β-CNb2 in P-31m, W_Nb, 1/18 substitution / LDA / electronic density of states near the Fermi level (within about 0.4 eV): 0.462 states/eV per atom
MgTi2Nb in P4/mmm, Hf substituting for Ti, 1 in 16 / HISS / electronic density of states near the Fermi level (within about 0.4 eV): 0.895 states/eV per atom